Computed values

r2SCAN+rVV10 gives Na3AlSb2 (sodium aluminum antimonide) in Ibam, No. 72 an electron density-of-states effective mass of 0.89 mₑ, an effective DOS Nc (T = 300 K) of 2.1e+19 cm^-3, an energy difference between the first and second conduction bands of 0.81 eV, a hole mass of 0.81 mₑ, a hole density-of-states effective mass of 1.3 mₑ and an effective DOS Nv (T = 300 K) of 3.6e+19 cm^-3.
r²SCAN gives BaSr2F8 (barium strontium fluoride) in Cm, No. 8 an electron density-of-states effective mass of 13 mₑ, an effective DOS Nc (T = 300 K) of 1.2e+21 cm^-3, an energy difference from the first conduction band to the next with the same spin of 0.22 eV, a hole mass of 17 mₑ, a hole density-of-states effective mass of 12 mₑ and an effective DOS Nv (T = 300 K) of 1e+21 cm^-3.
r2SCAN+rVV10 predicts that F5H2Hg in P1, No. 1 has an electron density-of-states effective mass of 24 mₑ, an effective DOS Nc (T = 300 K) of 3e+21 cm^-3, an energy difference from the first conduction band to the next with the same spin of 3.45 eV, a hole density-of-states effective mass of 27 mₑ, an effective DOS Nv (T = 300 K) of 3.4e+21 cm^-3 and a splitting between the top valence band and the next same-spin band of 0.59 eV.
r2SCAN+rVV10 gives BaBiAuSe3 in P21/m an electron density-of-states effective mass of 0.49 mₑ, an effective DOS Nc (T = 300 K) of 8.7e+18 cm^-3, an energy difference between the first and second conduction bands of 0.44 eV, a hole mass of 1.1 mₑ, a hole density-of-states effective mass of 2.9 mₑ and an effective DOS Nv (T = 300 K) of 1.2e+20 cm^-3.